Simulation summary

r²SCAN+rVV10 gives the Ag(001)/La-ended X1 oxyorthosilicate-structured La2SiO5(010) interface (remark: this method failed a lab check: a work of adhesion's change between two substrates) an ideal work of separation of 0.65 J/m², a work of adhesion (capped at twice the metal surface energy) of 0.65 J/m² and a contact angle θ of 120 degrees.
r²SCAN+rVV10 gives Ta2Te3(20-1) (C2/m) on top of TiSe(10-10) (P6_3/mmc) an ideal work of separation of 0.35 J/m², a minimum distance across the interface d_min of 3.14 Å and a work function difference (film minus the substrate) of 0.78 eV.
r²SCAN+rVV10 predicts that RbF(100) (Fm-3m) on top of LaAlO3(110) (Pm-3m) has an ideal work of separation of 0.69 J/m², a minimum distance across the interface d_min of 1.82 Å and an interface dipole Δ of -2.51 eV.
r²SCAN+rVV10 gives the Sn(100)/rock salt-structured ScN(001) interface (remark: this method failed its lab check) an ideal work of separation of 0.84 J/m², a work of adhesion (capped at twice the metal surface energy) of 0.84 J/m² and a contact angle θ of 65 degrees.
r²SCAN+rVV10 predicts that PdSb2(100) (Pa-3) on top of FeSe2(010) (Pnnm) (remark: this method failed a lab check: work of separation) has an ideal work of separation of 0.97 J/m².
r²SCAN+rVV10 gives Pm-3m ZrIr3(110) on Pnma LaCrO3(100) (remark: this method failed a lab check: work of separation) an ideal work of separation of 2.34 J/m².
r²SCAN+rVV10 gives I4/mmm Sr4As2O(001) on P-4m2 InGaP2(001) [zincblende (100)] an ideal work of separation of 1.10 J/m², a minimum distance across the interface d_min of 2.42 Å and an interface dipole Δ of -1.61 eV.
r²SCAN+rVV10 gives P21/c TaON(100) on R-3c IrF3(01-12) an ideal work of separation of 1.96 J/m², a minimum distance across the interface d_min of 2.01 Å and an interface dipole Δ of -1.37 eV.
r²SCAN+rVV10 gives the Al(111)/ZrO2(100) (polar orthorhombic hafnia type) interface (remark: this method failed its lab check) an ideal work of separation of 1.39 J/m², a work of adhesion (capped at twice the metal surface energy) of 1.39 J/m² and a contact angle θ of 69 degrees.
r²SCAN+rVV10 gives Im-3m Ta(110) on Pm-3m LaAlO3(110) (remark: this method failed a lab check: work of separation) an ideal work of separation of 2.22 J/m².
r²SCAN+rVV10 gives Zn(0001) (P6_3/mmc) on top of LaAlO3(110) (Pm-3m) (remark: this method failed a lab check: work of separation) an ideal work of separation of 0.70 J/m².
r²SCAN+rVV10 predicts that PtTe2(0001) (P-3m1) on top of Ni3P(110) (I-4) has an ideal work of separation of 1.21 J/m², a minimum distance across the interface d_min of 2.44 Å and a work function difference (film minus the substrate) of -0.35 eV.
r²SCAN+rVV10 predicts that Cmc21 BaMgF4(010) on Pnma Sb2Se3(100) has an ideal work of separation of 0.24 J/m², a minimum distance across the interface d_min of 2.89 Å and an interface dipole Δ of -0.11 eV.
r²SCAN+rVV10 gives the Sc(0001)/scheelite-structured CaMoO4(112) interface (remark: the interface didn't stay intact; this method failed its lab check) an ideal work of separation of 3.70 J/m², a work of adhesion (capped at twice the metal surface energy) of 3.00 J/m² and a contact angle θ of 0 degrees.
r²SCAN+rVV10 predicts that RbCaF3(100) (Pm-3m) on top of LiCl(100) (Fm-3m) has an ideal work of separation of 0.40 J/m², a minimum distance across the interface d_min of 1.84 Å and an interface dipole Δ of -1.99 eV.
r²SCAN+rVV10 predicts that CdTe(110) (F-43m) on top of Si3Ge(112) (P-4m2) [diamond structure (110)] has an ideal work of separation of 1.13 J/m², a minimum distance across the interface d_min of 2.46 Å and an interface dipole Δ of -0.66 eV.